Computed values

Task: estimate the DFT-r2SCAN result for Ru2As3P in Pm.
Answer: splitting of the top two valence bands 0.16 eV

Task: estimate the r2SCAN+rVV10 result for Na2TlBiSe4 in P2/m.
Answer: splitting of the top two valence bands 0.32 eV

Q: What does r2SCAN+rVV10 give for Sb3SeBr4Cl3 in P3m1?
A: The splitting of the top two valence bands is 0.19 eV.

Q: What does DFT-r2SCAN give for CaTiTeO6 in P-31c?
A: The splitting of the top two valence bands is 0.00 eV.

Task: estimate the DFT-r2SCAN result for BaCr2AsO10 in P-1.
Answer: splitting of the top two valence bands 0.08 eV

Q: What does DFT-r2SCAN give for Nd3Sb5O12 in I-43m?
A: The splitting of the top two valence bands is 0.00 eV.

Q: What does DFT-r2SCAN give for Cs3P6N11 in P4132?
A: The splitting of the top two valence bands is 0.17 eV.

Q: What does r2SCAN+rVV10 give for TbHI2 in R3m?
A: The splitting of the top two valence bands is 0.38 eV.

Task: estimate the DFT-r2SCAN result for Ti3Ni4Bi4 in I-42m.
Answer: splitting of the top two valence bands 0.10 eV

Q: What does r2SCAN+rVV10 give for Ba2H2O in Ibam?
A: The splitting of the top two valence bands is 0.06 eV.

Task: estimate the DFT-r2SCAN result for RbB3O5 in P212121.
Answer: splitting of the top two valence bands 0.00 eV

Task: estimate the DFT-r2SCAN result for BiGa2O2(AsO4) in C2/c.
Answer: splitting of the top two valence bands 0.11 eV

Task: estimate the DFT-r2SCAN result for SrGeTeO6 in P312.
Answer: splitting of the top two valence bands 0.03 eV

Q: What does r2SCAN+rVV10 give for Cs2NaLiSe2 in Ibam?
A: The splitting of the top two valence bands is 0.00 eV.

Q: What does r2SCAN+rVV10 give for C18H14Cl4N2O6 in P-1?
A: The splitting of the top two valence bands is 0.01 eV.

Task: estimate the DFT-r2SCAN result for Na4BeP2 in R-3m.
Answer: splitting of the top two valence bands 0.00 eV

Q: What does DFT-r2SCAN give for Ac2Pa2O7 in Fd-3m?
A: The splitting of the top two valence bands is 0.21 eV.

Task: estimate the DFT-r2SCAN result for KTl2InF6 in I4/m.
Answer: splitting of the top two valence bands 0.12 eV

Task: estimate the r2SCAN+rVV10 result for C36H34N4O4 in P-1.
Answer: splitting of the top two valence bands 0.49 eV

Task: estimate the r2SCAN+rVV10 result for K2Ga2Se3 in C2/m.
Answer: splitting of the top two valence bands 0.83 eV

Task: estimate the r2SCAN+rVV10 result for Na3Nd2TbSe6 in C2/m.
Answer: splitting of the top two valence bands 0.00 eV

Task: estimate the r2SCAN+rVV10 result for C10H26O6P2Sn in P-1.
Answer: splitting of the top two valence bands 0.03 eV

Task: estimate the r2SCAN+rVV10 result for Sr3TaP3O in Pnma.
Answer: splitting of the top two valence bands 0.00 eV

Q: What does DFT-r2SCAN give for Li2LaTcN4 in Pmn21?
A: The splitting of the top two valence bands is 0.00 eV.

Task: estimate the DFT-r2SCAN result for Rb2BeO2 in P21/c.
Answer: splitting of the top two valence bands 0.00 eV

Task: estimate the r2SCAN+rVV10 result for K3BiCl6 in P21/c.
Answer: splitting of the top two valence bands 0.00 eV

Task: estimate the DFT-r2SCAN result for Ba4Nb2WO12 in R3m.
Answer: splitting of the top two valence bands 0.00 eV

Task: estimate the r2SCAN+rVV10 result for C11H15ClN2O2 in P21/m.
Answer: splitting of the top two valence bands 0.06 eV

Task: estimate the r2SCAN+rVV10 result for C12H9BrN2O in P-1.
Answer: splitting of the top two valence bands 0.14 eV

Q: What does r2SCAN+rVV10 give for BaAl2Se4 in I422?
A: The splitting of the top two valence bands is 0.00 eV.

Task: estimate the DFT-r2SCAN result for Hg3O2Cl2 in P21/c.
Answer: splitting of the top two valence bands 0.00 eV

Q: What does r2SCAN+rVV10 give for CsAgSe4 in P212121?
A: The splitting of the top two valence bands is 0.00 eV.